Crystal, Symmetry, Theory, ħω_p [eV], rms Fermi velocity ⟨v_F²⟩^(1/2) [×10⁵ m/s], Product of resistivity and mean free path [×10⁻¹⁶ Ω m²], Lowest plasma frequency ωp [eV], Highest plasma frequency ωp in any direction [eV], Resistivity × MFP along the best axis [×10⁻¹⁶ Ω m²]
rhombohedral Sc8GeP3Te4, "R-3m, rhombohedral", r2SCAN, 3.35, 4.92, 22.2, 2.16, 3.81, 17.4
HfZrFeSi2, C2/m, r2SCAN, 1.96, 2.25, 31.4, 1.70, 2.23, 26.0
trigonal GaInZn2La2, "P3m1, trigonal", r2SCAN, 1.33, 4.02, 134, 0.74, 1.54, 104
Sc8Fe2Pt, C2/m, r2SCAN, 1.59, 1.59, 33.2, 1.04, 1.99, 21.6